First-principles data

an N vacancy near the Si3N4/polar-GaN interfaces (interface 1 between GaN (Ga face, (0001)) and amorphous Si3N4, 1.2 Å into the Si3N4, mixed site with 1 Ga and 2 Si neighbours) was studied in HSE06 (remark: one site in one model; this method missed its lab check), where its +1/0 CTL relative to the GaN VBM equals 2.71 eV and its trap level (+1/0) below E_C of GaN equals 0.50 eV.
Within HISS, an O vacancy with added F near the interface of SiO2 on GaN(1-100) (0.7 Å into the amorphous SiO2 from interface 1) (remark: one site in one model; a metastable level in HSE06; the same calculation in HSE06 missed its lab check) is found to have a 0/-1 CTL relative to the GaN VBM of 3.83 eV.
V_N + F near the Al2O3/GaN(0001) interface (4.1 Å deep in GaN, interface 1, Ga-face (0001) GaN/Al2O3) was studied in r2SCAN (remark: one site in one model; a metastable level in HSE06; the same calculation in HSE06 missed its lab check), where its +2/+1 CTL relative to the GaN VBM equals 2.15 eV and its +1/0 CTL relative to the GaN VBM equals 1.84 eV.